Simulation summary

r2SCAN predicts that YCr$_{2}$B$_{6}$ (space group Immm, No. 71) has a formation enthalpy of -0.55 eV/atom.
r2SCAN predicts that V$_{5}$Al$_{2}$C$_{3}$ (space group R-3m, No. 166) has a formation enthalpy of -0.60 eV/atom.
r2SCAN predicts that KSr$_{4}$(BO$_{3}$)$_{3}$ (space group Ama2, No. 40) has a formation enthalpy of -2.99 eV/atom.
r2SCAN+U gives Rb2MnF5 (space group P4/mmm) a formation enthalpy of -3.00 eV/atom.